β-CsCrCl3 was studied in DFT (PBEsol) (remark: not the ground state), where its ΔEf equals -1.41 eV per atom. PbSiAs2 in P3m1, No. 156 was studied in DFT-LDA, where its mean atomic volume equals 26.0 Å3/atom. PbGeI6 in P312, No. 149 was studied in revPBE (remark: doubtful: it includes the strain energy of another functional's geometry), where its ΔEf equals -0.51 eV per atom. Sn3Si5 in R3m was studied in PET-OMat-S (machine-learned potential), where its c44 equals 34.41 GPa.